Computed values

formula & space group & theory & remark & formation energy per atom [eV per atom] & experimental value \\
\hline
ordered Ta$_{0.5}$Nb$_{0.5}$N & C2, no. 5 & TPSS & doubtful: it includes the strain energy of another functional's geometry & -1.16 & - \\
Mo4GaS8 & F-43m & GGA-PBE & doubtful: it includes the strain energy of another functional's geometry & -0.83 & - \\
ZnF$_{2}$ & Fm$\bar{3}$m, no. 225 & GGA-PBE & - & -2.21 & ZnF2 (rutile, P42/mnm): formation enthalpy = -176 kcal/mol, or -2.54 eV/atom \\
KCs3BrICl2 & P4/mmm & GGA-PBE & - & -1.83 & - \\